First-principles data

Mg$_2$Sc$_2$Zr in I4/mmm, (001) surface, 11.0 Å thick film
functional: v2-sregTM
density of states within about 0.2 eV of the Fermi level: 1.050 states/eV per atom

Y$_6$In$_2$C in Fm$\bar{3}$m, (111) surface, 22.4 Å thick film
functional: hybrid DFT (HSE06)
density of states within about 0.2 eV of the Fermi level: 0.609 states/eV per atom